Computed values

Formula	Space group	Case	Theory	Remark	Result
FeSi-type RuSi(001) surface	P213, cubic	4.7 Å thick film	PBE	doubtful: it includes the strain energy of another functional's geometry	surface energy 1.96 J/m2
MnPtNi6 intermetallic	Fm-3m, cubic	point defect Fe(Mn), 1 out of 4	PBEsol	-	substitution energy 0.09 eV
ordered Ta0.5Nb0.5As0.25P0.75	C2, monoclinic	-	PBE	-	density of states within about 0.4 eV of the Fermi level 0.217 states/eV per atom
LiCrRu2 intermetallic	Fm-3m, cubic	point defect Mn(Ru), 1 out of 16	r2SCAN	doubtful	density of states within about 0.4 eV of the Fermi level 0.672 states/eV per atom; spin polarisation near the Fermi level -9.04 %; net spin moment of the cell 3.492 μB; largest spin moment on one atom 3.578 μB